Computed values

Crystal & Symmetry & Theory & ΔE_f [eV atom⁻¹] \\
\hline
GeSi₂As₃ & C2/m, #12 & DFT (r2SCAN) & -0.10 \\